intermetallic Ni2Al3 (P-3m1), iodine trapped by the nickel vacancy by PBEsol on rescaled r²SCAN geometries (remark: not checked against measurements; the lowest interstitial has a host atom off its site, which may take a high barrier to reach; in the undisturbed crystal it would dissolve less, bind to vacancies much more strongly and perhaps move faster) -> log10 of the vacancy concentration per host atom required to trap 50% of the I at 100 °C -16.4, log10 of the vacancy concentration per host atom required to trap 50% of the I at 400 °C -9.1, log10 of the vacancy concentration per host atom required to trap 50% of the I at 800 °C -5.6
intermetallic TiAl3 (I4/mmm), iodine trapped by the titanium vacancy by RPBE on rescaled r²SCAN geometries (remark: not checked against measurements; the lowest interstitial has a host atom off its site, which may take a high barrier to reach; a lower, broken-up form of the interstitial isn't counted) -> log10 of the vacancy concentration per host atom required to trap 50% of the I at 100 °C -41.4, log10 of the vacancy concentration per host atom required to trap 50% of the I at 400 °C -23.4, log10 of the vacancy concentration per host atom required to trap 50% of the I at 800 °C -15.0
intermetallic PtAl2 (Fm-3m), iodine trapped by the aluminum vacancy by r2SCAN (remark: not checked against measurements; the lowest interstitial has a host atom off its site, which may take a high barrier to reach; in the undisturbed crystal it would dissolve less, bind to vacancies much more strongly and perhaps move faster) -> log10 of the vacancy concentration per host atom required to trap 50% of the I at 100 °C -20.8, log10 of the vacancy concentration per host atom required to trap 50% of the I at 400 °C -11.2, log10 of the vacancy concentration per host atom required to trap 50% of the I at 800 °C -6.8
Ni (Fm-3m), I trapped at a vacancy, ferromagnetic by PBEsol on rescaled RPBE geometries (remark: not checked against measurements; the lowest interstitial has a host atom off its site, which may take a high barrier to reach; in the undisturbed crystal it would dissolve less, bind to vacancies more strongly and perhaps move faster; the small cell strains the interstitial, raising its energy) -> log10 of the vacancy concentration per host atom required to trap 50% of the I at 100 °C -83.2, log10 of the vacancy concentration per host atom required to trap 50% of the I at 400 °C -45.5, log10 of the vacancy concentration per host atom required to trap 50% of the I at 800 °C -28.0
titanium aluminum nitride (TiAlN2) (I41/amd), iodine trapped by the nitrogen vacancy by r²SCAN+rVV10 on rescaled r²SCAN geometries (remark: not checked against measurements; the small cell strains the interstitial, raising its energy; the small cell strains the trapped impurity, raising its energy) -> log10 of the vacancy concentration per host atom required to trap 50% of the I at 100 °C -80.3, log10 of the vacancy concentration per host atom required to trap 50% of the I at 400 °C -44.3, log10 of the vacancy concentration per host atom required to trap 50% of the I at 800 °C -27.7